Calculated properties

We ran PBE with spin-orbit coupling in second variation on K2ReBr2Cl4 [I4/m] and found that its MAE per unit volume K (PBE) is -2.74 MJ/m³, its E_MCA per magnetic atom from DFT-PBE is -4.188 meV and its GGA-PBE orbital moment μL of the atom with the largest local moment is -0.139 μB.